Relaxed structures from a DFT study of an O vacancy holding one H in amorphous In-Ga oxide (In:Ga = 1:5)

They can include metastable forms and reference structures, such as a clean host or a free molecule. Learned potentials proposed many of the starting structures, and made any amorphous part.

A periodic cell (Ga60HIn12O107, net moment 1 μB), relaxed in r2SCAN:
180
Lattice="13.1346 0 0 0 13.1346 0 0 0 13.1346" pbc="T T T"
O 9.398 1.798 0.122
O 6.634 9.625 0.183
Ga 0.576 6.443 0.426
O 1.119 12.521 0.364
Ga 2.102 9.362 0.59
Ga 10.484 7.609 0.711
O 11.627 11.05 0.711
O 9.371 9.116 0.752
O 7.654 4.694 0.912
O 8.627 11.598 1.075
Ga 3.151 2.086 1.238
Ga 0.101 3.354 1.18
O 4.632 7.271 1.218
O 1.853 7.612 1.157
O 6.864 0.742 1.354
In 6.401 3.01 1.568
O 0.119 5.156 1.645
Ga 10.083 2.179 1.763
In 5.383 9.132 1.823
Ga 5.188 12.834 1.844
O 3.448 0.33 1.867
O 1.546 2.526 2.017
O 4.375 3.166 2.046
O 9.983 6.427 2.049
Ga 1.974 12.33 1.951
O 11.794 2.67 2.061
O 2.118 10.445 2.154
Ga 8.661 5.214 2.339
O 11.699 8.385 2.252
Ga 8.536 10.143 2.293
Ga 8.164 12.884 2.294
Ga 11.669 10.227 2.368
Ga 3.196 7.132 2.526
O 5.277 11.09 2.47
O 9.458 3.633 2.796
O 7.326 8.821 2.782
O 9.568 0.767 2.903
O 2.699 5.408 2.939
O 1.124 0.069 3.308
O 10.109 10.544 3.278
Ga 10.868 7.309 3.499
O 4.225 8.423 3.476
O 6.78 3.062 3.623
Ga 3.827 4.092 3.615
O 12.949 10.752 3.57
O 7.769 11.568 3.571
O 5.634 0.21 3.651
In 0.747 5.566 3.708
Ga 1.339 9.653 3.658
Ga 1.315 1.936 3.803
O 7.754 5.904 3.781
O 1.578 7.78 3.773
In 11.135 3.941 3.988
O 11.835 5.928 4.149
Ga 7.823 7.731 4.205
Ga 6.015 11.585 4.17
O 0.127 3.506 4.287
O 9.591 8.194 4.449
O 2.87 2.723 4.486
O 4.977 5.158 4.48
Ga 12.992 12.585 4.536
Ga 6.667 4.627 4.644
Ga 9.953 0.643 4.762
In 6.332 1.496 5.119
Ga 9.985 10.317 5.119
O 11.031 2.095 5.163
Ga 4.873 8.682 5.19
O 1.706 9.775 5.436
O 4.994 10.557 5.363
O 0.656 1.175 5.469
O 8.403 1.467 5.522
O 6.574 7.983 5.518
O 1.261 5.941 5.689
Ga 1.953 7.723 5.716
O 9.869 12.179 5.668
O 9.919 4.467 5.788
O 3.396 0.132 5.928
Ga 12.719 2.555 5.895
O 11.512 9.471 5.95
Ga 3.309 1.933 6.139
O 6.353 12.611 6.129
O 13.017 11.793 6.228
O 5.016 2.579 6.296
Ga 8.887 3.05 6.341
O 7.309 4.138 6.339
O 3.724 7.742 6.251
O 8.598 9.966 6.343
Ga 0.172 9.932 6.528
Ga 4.558 12.062 6.517
O 9.157 7.228 6.95
In 8.151 11.923 6.96
O 12.468 3.866 7.115
Ga 0.068 5.768 7.07
O 11.606 6.646 7.142
Ga 10.699 8.265 7.059
Ga 10.041 5.62 7.204
O 0.832 8.154 7.163
In 7.514 8.417 7.441
O 2.244 2.758 7.511
O 3.891 5.141 7.48
H 12.41 1.245 7.735
Ga 12.933 12.834 7.717
In 5.701 4.051 7.753
O 9.61 2.401 7.932
Ga 4.351 6.974 7.908
O 5.525 8.612 8.088
O 6.737 1.93 8.243
O 4.312 11.377 8.214
Ga 2.452 4.479 8.362
O 0.226 10.174 8.433
O 1.003 5.549 8.549
O 1.433 12.889 8.543
O 5.964 6.078 8.574
O 10.46 9.266 8.655
O 3.77 0.787 8.835
In 11.45 3.128 8.791
O 7.33 10.607 8.764
O 8.607 12.865 8.763
Ga 2.095 1.492 8.857
O 10.122 4.9 8.897
Ga 1.508 8.706 8.856
O 11.587 12.187 8.866
Ga 8.36 1.547 8.971
O 2.961 7.441 9.03
Ga 5.525 10.196 8.968
Ga 5.307 1.58 9.349
Ga 11.796 10.399 9.325
Ga 2.842 11.906 9.332
O 8.135 7.597 9.411
O 5.088 3.377 9.755
O 2.538 10.063 9.803
Ga 6.814 6.539 10.11
Ga 9.64 8.364 10.091
Ga 8.273 11.568 10.098
O 1.068 2.15 10.191
O 12.321 4.287 10.336
O 2.5 4.563 10.251
O 0.742 7.833 10.319
O 11.025 1.779 10.428
Ga 11.246 13.099 10.443
Ga 10.932 5.457 10.492
Ga 2.111 6.444 10.521
O 11.015 7.267 10.609
O 8.316 1.882 10.781
O 5.132 10.193 10.762
O 5.578 0.639 10.876
O 7.21 4.934 10.998
O 9.851 12.088 11.039
O 2.692 12.617 11.042
Ga 0.879 3.939 11.089
O 11.674 9.948 11.113
Ga 3.509 9.32 11.202
O 8.762 9.548 11.245
Ga 5.608 3.914 11.439
Ga 12.595 8.369 11.488
O 12.684 12.706 11.494
Ga 9.821 2.547 11.632
O 3.349 7.512 11.58
O 7.35 11.935 11.64
O 6.305 7.44 11.694
O 9.93 4.407 11.801
Ga 4.093 0.281 11.884
In 1.15 0.921 11.937
O 1.08 5.67 11.999
In 7.207 0.84 12.28
Ga 5.907 10.95 12.277
O 4.619 4.991 12.449
Ga 8.345 5.218 12.41
Ga 7.784 8.436 12.478
O 3.115 1.689 12.59
O 0.405 2.855 12.595
Ga 4.719 6.754 12.591
O 8.95 6.955 12.626
O 0.714 9.668 12.563
O 6.207 2.651 12.675
In 9.867 10.834 12.678
Ga 13.057 11.334 12.689
O 12.131 7.348 12.982
O 3.689 9.836 12.984
O 5.072 12.387 13.094

A periodic cell (Ga60HIn12O107, net moment 1 μB), relaxed in HSE06:
180
Lattice="13.1346 0 0 0 13.1346 0 0 0 13.1346" pbc="T T T"
O 9.421 1.803 0.127
O 6.626 9.616 0.18
Ga 0.576 6.443 0.424
O 1.114 12.538 0.376
Ga 2.094 9.367 0.579
Ga 10.482 7.606 0.715
O 11.617 11.046 0.719
O 9.381 9.116 0.755
O 7.664 4.681 0.916
O 1.847 7.619 1.148
O 8.647 11.588 1.069
Ga 0.111 3.347 1.183
O 4.617 7.301 1.208
O 6.858 0.73 1.339
Ga 3.146 2.069 1.251
In 6.389 3.017 1.563
O 0.142 5.149 1.64
Ga 10.094 2.178 1.768
In 5.416 9.118 1.846
Ga 5.189 12.815 1.839
O 3.455 0.316 1.872
O 1.547 2.517 2.03
O 4.369 3.16 2.042
O 9.975 6.423 2.047
Ga 1.971 12.331 1.959
O 11.8 2.673 2.058
O 2.115 10.447 2.147
Ga 8.662 5.205 2.342
O 11.684 8.38 2.256
Ga 8.548 10.141 2.292
Ga 8.169 12.88 2.269
Ga 11.658 10.218 2.373
Ga 3.188 7.146 2.526
O 5.282 11.076 2.469
O 9.477 3.636 2.794
O 7.346 8.814 2.783
O 9.555 0.77 2.901
O 2.698 5.421 2.943
O 1.132 0.063 3.321
O 10.105 10.52 3.299
Ga 10.863 7.295 3.495
O 4.253 8.408 3.48
O 7.767 11.567 3.543
O 5.644 0.201 3.645
O 6.777 3.06 3.607
Ga 3.817 4.093 3.604
Ga 1.338 9.658 3.649
O 12.949 10.744 3.556
In 0.748 5.555 3.702
Ga 1.316 1.93 3.816
O 7.742 5.894 3.772
O 1.599 7.791 3.764
In 11.138 3.934 3.991
O 11.838 5.909 4.117
Ga 7.832 7.717 4.203
Ga 6.024 11.581 4.162
O 0.122 3.502 4.293
O 2.87 2.726 4.489
O 4.974 5.139 4.472
O 9.595 8.157 4.465
Ga 12.98 12.585 4.532
Ga 6.66 4.616 4.638
Ga 9.933 0.654 4.76
In 6.332 1.489 5.1
Ga 9.988 10.337 5.141
O 11.025 2.092 5.153
Ga 4.882 8.682 5.195
O 1.696 9.774 5.424
O 5.005 10.56 5.358
O 0.648 1.174 5.469
O 8.392 1.495 5.51
O 6.587 7.994 5.514
O 1.241 5.962 5.67
Ga 1.955 7.732 5.711
O 9.835 12.193 5.669
O 9.917 4.463 5.792
O 3.429 0.148 5.939
Ga 12.704 2.541 5.891
O 11.506 9.483 5.964
Ga 3.329 1.946 6.14
O 6.37 12.605 6.121
O 13.015 11.792 6.228
O 5.04 2.578 6.285
Ga 8.869 3.064 6.348
O 7.299 4.152 6.339
O 3.726 7.748 6.252
O 8.606 9.969 6.362
Ga 0.175 9.935 6.529
Ga 4.576 12.063 6.514
O 9.164 7.228 6.972
In 8.143 11.915 6.975
O 12.462 3.845 7.117
Ga 0.061 5.746 7.051
O 11.612 6.644 7.109
Ga 10.703 8.263 7.058
Ga 10.051 5.623 7.194
O 0.846 8.171 7.159
In 7.521 8.408 7.434
O 2.275 2.758 7.523
O 3.9 5.141 7.489
H 12.405 1.238 7.734
Ga 12.937 12.823 7.72
In 5.7 4.054 7.755
O 9.588 2.42 7.939
Ga 4.351 6.976 7.91
O 5.543 8.619 8.08
O 4.329 11.386 8.212
O 6.724 1.944 8.273
Ga 2.455 4.487 8.362
O 0.219 10.169 8.432
O 0.999 5.541 8.521
O 1.44 12.892 8.533
O 5.958 6.08 8.582
O 10.472 9.25 8.659
In 11.434 3.131 8.789
O 7.331 10.631 8.776
O 8.602 12.877 8.758
O 3.769 0.787 8.857
Ga 2.096 1.491 8.858
O 10.141 4.907 8.886
Ga 1.508 8.703 8.853
O 11.602 12.184 8.884
Ga 8.35 1.554 8.977
O 2.956 7.435 9.027
Ga 5.534 10.199 8.965
Ga 11.796 10.392 9.325
Ga 2.849 11.913 9.324
Ga 5.293 1.595 9.371
O 8.131 7.61 9.412
O 5.09 3.393 9.762
O 2.551 10.064 9.777
Ga 6.818 6.545 10.108
Ga 9.643 8.362 10.094
Ga 8.266 11.596 10.101
O 1.087 2.146 10.202
O 2.482 4.578 10.245
O 12.315 4.273 10.334
O 0.748 7.844 10.328
O 11.008 1.773 10.417
Ga 10.933 5.45 10.49
Ga 2.113 6.452 10.53
Ga 11.243 13.095 10.453
O 11.005 7.255 10.619
O 8.317 1.863 10.792
O 5.137 10.186 10.756
O 5.555 0.662 10.902
O 7.211 4.947 11.004
O 9.849 12.075 11.04
O 2.682 12.613 11.036
Ga 0.874 3.94 11.089
O 11.661 9.933 11.105
Ga 3.506 9.325 11.184
O 8.768 9.535 11.258
Ga 5.613 3.929 11.444
Ga 12.596 8.375 11.495
O 12.67 12.72 11.521
Ga 9.819 2.541 11.635
O 3.36 7.517 11.565
O 7.332 11.95 11.634
O 6.308 7.439 11.692
O 9.918 4.401 11.785
Ga 4.074 0.261 11.895
In 1.146 0.923 11.938
O 1.073 5.674 11.995
In 7.183 0.848 12.276
Ga 5.905 10.94 12.274
Ga 8.347 5.218 12.415
O 4.631 5.007 12.453
Ga 7.783 8.432 12.475
O 3.105 1.664 12.61
O 0.418 2.857 12.599
Ga 4.72 6.769 12.588
O 8.94 6.951 12.644
O 0.693 9.684 12.574
O 6.221 2.668 12.679
In 9.873 10.82 12.674
Ga 13.053 11.352 12.716
O 3.657 9.851 12.95
O 12.132 7.354 12.988
O 5.062 12.368 13.093

A periodic cell (Ga60HIn12O107, charge -1), relaxed in r2SCAN:
180
Lattice="13.1346 0 0 0 13.1346 0 0 0 13.1346" pbc="T T T"
O 6.772 9.646 0.199
O 9.099 1.859 0.322
Ga 0.587 6.633 0.405
O 1.118 12.665 0.445
Ga 2.349 9.476 0.642
Ga 10.511 7.553 0.715
O 9.447 9.088 0.688
O 11.915 10.794 0.674
O 7.723 4.593 1.041
O 8.845 11.593 1.016
Ga 3.224 2.063 1.116
O 11.852 2.21 1.081
O 4.615 7.304 1.115
O 1.857 7.784 1.213
O 6.849 0.693 1.395
Ga 0.073 3.408 1.356
O 0.044 5.318 1.545
In 6.461 2.922 1.57
Ga 10.22 2.124 1.776
In 5.515 9.096 1.781
O 3.536 0.359 1.861
O 1.579 2.297 1.86
O 4.404 3.207 1.923
Ga 5.221 12.785 1.862
O 9.975 6.374 2.047
Ga 2.01 12.453 2
O 2.236 10.582 2.15
O 11.715 8.2 2.188
Ga 8.643 10.128 2.223
Ga 8.276 12.877 2.174
Ga 8.824 5.032 2.441
Ga 11.83 10.038 2.392
Ga 3.252 7.183 2.483
O 5.378 11.049 2.47
O 2.696 5.464 2.821
O 7.46 8.788 2.779
O 9.582 0.767 2.937
O 9.871 3.599 2.887
O 10.213 10.446 3.232
O -0.001 3.422 3.444
O 4.4 8.376 3.419
O 1.294 0.029 3.511
Ga 3.835 4.136 3.472
In 0.713 5.483 3.538
Ga 10.912 7.191 3.498
O 7.868 11.577 3.478
O 6.817 3.025 3.64
O 5.588 0.16 3.714
Ga 1.276 2.001 3.7
Ga 1.59 9.767 3.703
O 13.004 10.305 3.7
O 7.87 5.802 3.833
O 1.835 7.926 3.861
Ga 6.142 11.554 4.137
Ga 7.934 7.664 4.187
O 11.885 5.874 4.255
O 2.856 2.845 4.367
O 4.992 5.178 4.358
In 11.238 3.831 4.495
O 9.691 8.081 4.51
Ga 6.656 4.615 4.627
Ga 9.811 0.66 4.801
O 11.239 1.75 5.024
Ga 4.988 8.613 5.139
Ga 9.993 10.38 5.077
In 6.253 1.498 5.152
O 5.129 10.485 5.321
O 1.983 10.642 5.279
Ga 1.544 12.529 5.254
O 1.106 1.443 5.547
O 1.301 5.78 5.518
O 6.659 7.885 5.493
O 8.344 1.524 5.607
Ga 2.101 7.423 5.646
O 9.793 12.192 5.671
O 3.226 -0.001 5.957
O 9.731 4.406 5.981
O 11.482 9.594 5.96
Ga 3.005 2 6.077
O 6.345 12.598 6.119
O 3.829 7.657 6.17
O 8.549 9.969 6.243
O 0.005 11.965 6.179
O 12.411 3.75 6.263
Ga 0.189 10.113 6.285
Ga 12.572 1.862 6.391
O 4.804 2.389 6.356
O 7.074 4.063 6.381
Ga 4.577 11.955 6.417
Ga 8.654 3.054 6.6
Ga 13.045 5.447 6.704
O 1.062 8.459 6.73
O 11.618 6.617 7.013
O 9.173 7.265 7.028
Ga 10.742 8.269 6.961
In 8.111 11.866 7.02
Ga 10.025 5.656 7.292
O 3.765 5.154 7.389
In 7.502 8.457 7.418
O 2.262 2.768 7.666
Ga 12.752 12.995 7.673
In 5.459 3.974 7.763
Ga 4.338 6.962 7.897
O 5.489 8.584 8.041
O 9.468 2.402 8.125
O 0.082 10.078 8.236
O 4.391 11.443 8.152
O 6.635 1.821 8.284
Ga 2.292 4.577 8.304
O 0.663 5.313 8.287
H 12.815 2.581 8.42
Ga 1.463 8.756 8.612
O 10.432 9.267 8.602
O 1.27 12.944 8.619
O 5.807 5.989 8.665
O 2.786 7.356 8.807
O 7.319 10.492 8.754
O 8.55 12.773 8.836
O 11.556 12.238 8.918
Ga 1.925 1.542 9.006
O 10.125 4.911 8.97
Ga 5.461 10.155 8.973
O 3.566 0.705 9.054
Ga 8.236 1.441 9.094
In 11.373 3.157 9.052
Ga 2.814 11.961 9.201
Ga 11.781 10.421 9.255
Ga 5.174 1.508 9.368
O 8.037 7.529 9.371
O 2.52 10.071 9.448
O 4.96 3.31 9.767
Ga 9.53 8.356 9.948
Ga 6.725 6.505 10.142
O 0.653 7.866 10.079
O 2.374 4.804 10.152
Ga 8.255 11.44 10.179
O 1.076 2.245 10.42
Ga 2.15 6.681 10.521
O 10.873 7.248 10.543
Ga 11.241 13.092 10.542
O 12.249 4.39 10.615
O 10.951 1.759 10.678
Ga 10.791 5.431 10.652
O 5.038 10.175 10.732
O 5.465 0.575 10.875
O 8.215 1.783 10.892
O 7.124 4.922 11.072
O 11.801 9.94 11.059
O 2.921 11.962 11.085
O 9.856 12.041 11.096
Ga 0.898 4.164 11.152
Ga 12.42 8.185 11.193
O 8.807 9.545 11.181
Ga 3.171 9.849 11.221
Ga 5.475 3.944 11.441
O 3.273 7.88 11.473
O 7.247 11.855 11.625
O 12.714 12.765 11.579
O 6.317 7.516 11.669
Ga 9.678 2.458 11.831
Ga 3.979 0.087 11.851
O 9.787 4.345 11.867
O 1.135 5.956 11.971
O 4.459 5.24 12.125
In 7.008 0.747 12.3
In 0.855 1.24 12.276
O 1.305 9.929 12.325
Ga 5.788 10.838 12.297
Ga 4.617 7 12.43
Ga 7.842 8.443 12.447
O 3.043 1.525 12.502
Ga 8.244 5.19 12.503
O 8.929 6.909 12.634
O 6.047 2.663 12.682
In 10.119 10.739 12.656
Ga 0.16 11.351 12.651
O 0.742 3.255 12.756
O 12.133 7.47 12.874
O 3.988 9.898 13.077
O 5.136 12.414 13.1

A periodic cell (Ga60HIn12O107, charge -1), relaxed in HSE06:
180
Lattice="13.1346 0 0 0 13.1346 0 0 0 13.1346" pbc="T T T"
O 6.756 9.629 0.191
O 9.109 1.859 0.33
Ga 0.59 6.629 0.405
O 1.105 12.684 0.454
Ga 2.346 9.483 0.636
Ga 10.505 7.556 0.715
O 9.45 9.091 0.689
O 11.889 10.805 0.669
O 7.729 4.582 1.044
O 8.852 11.586 1.026
Ga 3.226 2.061 1.116
O 11.848 2.211 1.102
O 4.598 7.337 1.106
O 1.852 7.79 1.209
Ga 0.077 3.394 1.345
O 6.847 0.686 1.39
O 0.077 5.3 1.54
In 6.455 2.923 1.568
Ga 10.219 2.123 1.785
In 5.55 9.077 1.801
O 3.542 0.356 1.853
O 1.592 2.315 1.864
O 4.404 3.206 1.922
Ga 5.222 12.773 1.858
O 9.98 6.363 2.037
Ga 2.01 12.463 1.998
O 2.249 10.596 2.141
O 11.697 8.207 2.188
Ga 8.651 10.127 2.232
Ga 8.276 12.874 2.171
Ga 8.827 5.028 2.44
Ga 11.81 10.041 2.382
Ga 3.248 7.205 2.49
O 5.383 11.035 2.459
O 2.703 5.485 2.842
O 7.483 8.777 2.783
O 9.573 0.767 2.944
O 9.87 3.598 2.896
O 10.205 10.43 3.256
O 13.132 3.403 3.439
O 4.455 8.34 3.426
O 1.308 0.041 3.511
Ga 3.835 4.141 3.467
In 0.719 5.434 3.535
Ga 10.917 7.174 3.487
O 7.859 11.573 3.467
O 6.809 3.011 3.633
O 5.59 0.146 3.712
Ga 1.283 2.002 3.699
Ga 1.578 9.805 3.693
O 13 10.344 3.654
O 7.865 5.79 3.828
O 1.88 7.986 3.857
Ga 6.136 11.544 4.127
O 11.893 5.852 4.219
Ga 7.949 7.65 4.192
O 2.853 2.856 4.37
O 5.001 5.154 4.362
In 11.239 3.827 4.494
O 9.706 8.035 4.524
Ga 6.661 4.597 4.625
Ga 9.799 0.678 4.809
In 6.252 1.485 5.141
O 11.224 1.76 5.053
Ga 5.004 8.607 5.149
Ga 10.012 10.414 5.099
O 5.122 10.487 5.312
O 1.953 10.666 5.276
Ga 1.534 12.549 5.261
O 1.111 1.442 5.546
O 1.288 5.83 5.489
O 6.684 7.907 5.497
O 8.33 1.541 5.605
Ga 2.108 7.456 5.631
O 9.77 12.212 5.676
O 3.231 0.002 5.953
O 9.746 4.391 5.998
O 11.494 9.603 5.961
Ga 3.017 2.002 6.072
O 6.349 12.588 6.12
O 12.453 3.765 6.217
O 3.837 7.655 6.172
O 0.002 11.98 6.198
O 4.818 2.389 6.341
O 8.581 9.972 6.269
Ga 0.201 10.131 6.313
Ga 12.584 1.884 6.394
O 7.077 4.07 6.387
Ga 4.579 11.956 6.413
Ga 8.649 3.057 6.611
Ga 13.053 5.459 6.685
O 1.09 8.484 6.736
Ga 10.737 8.27 6.94
O 11.617 6.618 6.985
O 9.178 7.26 7.047
In 8.102 11.858 7.028
Ga 10.037 5.656 7.29
O 3.774 5.147 7.404
In 7.513 8.455 7.421
O 2.271 2.763 7.663
Ga 12.761 13.005 7.694
In 5.463 3.977 7.759
Ga 4.339 6.96 7.899
O 5.505 8.583 8.032
O 9.447 2.402 8.142
O 4.384 11.43 8.142
O 0.087 10.073 8.248
O 6.627 1.815 8.299
Ga 2.294 4.573 8.303
O 0.688 5.341 8.255
H 12.802 2.71 8.38
Ga 1.47 8.75 8.622
O 10.446 9.248 8.599
O 1.288 12.938 8.616
O 5.809 5.99 8.664
O 2.798 7.359 8.822
O 7.315 10.499 8.756
O 8.542 12.767 8.835
O 11.569 12.231 8.934
Ga 1.935 1.534 8.998
O 10.132 4.907 8.962
Ga 5.461 10.15 8.965
O 3.575 0.706 9.054
Ga 8.222 1.43 9.104
In 11.34 3.13 9.073
Ga 2.822 11.956 9.203
Ga 11.781 10.41 9.255
Ga 5.169 1.519 9.38
O 8.037 7.538 9.375
O 2.519 10.07 9.457
O 4.976 3.321 9.765
Ga 9.538 8.355 9.948
O 2.351 4.798 10.149
Ga 6.728 6.506 10.135
O 0.651 7.864 10.085
Ga 8.242 11.443 10.183
O 1.067 2.228 10.402
Ga 2.141 6.675 10.524
O 12.235 4.374 10.616
Ga 10.785 5.419 10.643
O 10.862 7.233 10.557
Ga 11.234 13.076 10.555
O 10.925 1.741 10.675
O 5.038 10.174 10.721
O 5.452 0.594 10.89
O 8.208 1.76 10.903
O 11.778 9.915 11.048
Ga 0.881 4.156 11.15
O 7.122 4.933 11.081
O 2.925 11.967 11.078
O 9.85 12.023 11.096
Ga 12.411 8.173 11.195
O 8.801 9.533 11.182
Ga 3.174 9.843 11.218
Ga 5.48 3.951 11.444
O 3.261 7.873 11.477
O 7.23 11.856 11.624
O 12.707 12.766 11.591
O 6.307 7.513 11.657
Ga 9.662 2.452 11.836
Ga 3.975 0.081 11.856
O 9.77 4.337 11.853
O 1.122 5.947 11.969
O 4.466 5.242 12.133
In 6.988 0.743 12.302
In 0.868 1.229 12.252
O 1.286 9.948 12.342
Ga 5.772 10.827 12.297
Ga 4.611 7.002 12.427
Ga 7.828 8.436 12.431
O 3.039 1.514 12.508
Ga 8.243 5.191 12.508
O 8.912 6.91 12.648
O 6.057 2.671 12.686
O 0.727 3.227 12.74
In 10.103 10.731 12.656
Ga 0.15 11.364 12.676
O 12.131 7.464 12.879
O 3.967 9.912 13.044
O 5.134 12.409 13.098
